When MgZnGeSiAs4 (space group I-4) is calculated with MS1, the hole effective mass (harmonic mean over directions) is 0.213 m₀ and the energy relative to the composition-weighted average of Zn₂GeSiAs₄ and Mg₂GeSiAs₄ in their I4̄ forms is 12.90 meV/atom.
We ran mBJ on RbMgAuTe₂ (space group #67) and found that its hole effective mass (harmonic mean over directions) is 0.805 m₀.